First-principles data

Crystal, Symmetry, Functional, Remark, Result
Ta2NbAl9, "Fmmm, orthorhombic", DFT (PBEsol), -, elastic Debye temperature 554.6 K
Sr6SeSTe4, "C2/m, monoclinic", hybrid DFT (HSE06), doubtful: it includes the strain energy of another functional's geometry, energy of mixing from Sr3SeTe2 and Sr3STe2 in the P-3m1 structure 1.130 meV/atom
BiInSb2Se6, Cm, rVV10, -, formation energy -0.3 eV per atom
CuCNSe, "R3m, rhombohedral", WC, -, mean electron effective mass 0.59 electron masses